Calculated properties

crystal  symmetry  system  functional  result
hexagonal YZnGe (yttrium zinc germanide)  P63/mmc, #194  -  HSE06 with spin–orbit coupling  undoped a-axis Seebeck coefficient at 300 K -9 uV/K
Ni2Sc2O7  Fd-3m  holes  HSE06 with spin–orbit coupling  thermoelectric power at 900 K and a carrier density of 1e+18 cm⁻³ 824 uV/K; thermoelectric power at 900 K and a carrier density of 1e+19 cm⁻³ 626 uV/K; thermoelectric power at 900 K and a carrier density of 1e+20 cm⁻³ 428 uV/K; thermoelectric power at 900 K and a carrier density of 1e+21 cm⁻³ 231 uV/K